{"formula": "Ca2AgAu3Ge2S8", "sg": "P2, monoclinic", "xc": "DFT (PBEsol)", "remark": "doubtful: the cell and its end members may not have kept one structure", "energy of mixing ΔE_mix (reference states: CaAg2GeS4 and CaAu2GeS4, both in space group I222) [meV/atom]": 6.161}